First-principles data

| Compound | Space group | Case | Theory | Result |
|---|---|---|---|---|
| Sc2InAl2N5 | C2/m, monoclinic | (010) plane strained biaxially by +1% | DFT-PBEsol | d_max from Sc to its first coordination shell 2.388 angstrom; ε_⊥ (normal to the (010) plane) -0.434 % |
| Sc2InAlN4 | P2/m, monoclinic | uniaxially strained by +1.5% along [001] | DFT-PBE | d_max from Sc to its first coordination shell 2.340 angstrom; average lateral strain -0.331 % |
| Sc4InN5 | C2/m, monoclinic | uniaxially strained by +1% along [100] | DFT-PBEsol | d_max from Sc to its first coordination shell 2.268 angstrom; average lateral strain -0.198 % |
| YScSi2O7 | C2, monoclinic | (001) plane strained biaxially by -1% | DFT-PBE | d_max from Sc to its first coordination shell 2.167 angstrom; ε_⊥ (normal to the (001) plane) 1.043 % |
| ScPb2NbO6 | Pmm2 | -4.5% biaxial strain in the (010) plane | DFT-PBE | d_max from Sc to its first coordination shell 2.216 angstrom; ε_⊥ (normal to the (010) plane) 3.361 % |
| ScSbSeTe2 | P21/m, monoclinic | (001) plane strained biaxially by -3% | r²SCAN+D3(BJ) | d_max from Sc to its first coordination shell 3.019 angstrom; ε_⊥ (normal to the (001) plane) 2.917 % |
| wolframite-type scandium tantalate | - | (001) plane strained biaxially by -1.5% | DFT-PBEsol | d_max from Sc to its first coordination shell 2.133 angstrom; ε_⊥ (normal to the (001) plane) 1.272 % |
| Sc2Ti2O7 | C2/m, monoclinic | (010) plane strained biaxially by +1.5% | DFT (r2SCAN) | d_max from Sc to its first coordination shell 2.199 angstrom; ε_⊥ (normal to the (010) plane) -1.828 % |
| ScInN2 | C2/m, monoclinic | (001) plane strained biaxially by -2.25% | DFT-PBEsol | d_max from Sc to its first coordination shell 2.308 angstrom; ε_⊥ (normal to the (001) plane) 1.887 % |
| gadolinium scandate (GdScO3) | Pnma, orthorhombic | uniaxially strained by +1.5% along [100] | DFT-PBE | d_max from Sc to its first coordination shell 2.143 angstrom; average lateral strain -0.474 % |
| ScMnNi2P2 | Pmn21, orthorhombic | - | DFT-PBEsol | d_max from Sc to its first coordination shell 2.815 angstrom |
| Sc7InN8 | P2/m, monoclinic | pressurized to 3 GPa | DFT-PBE | d_max from Sc to its first coordination shell 2.275 angstrom; volume change -1.488 % |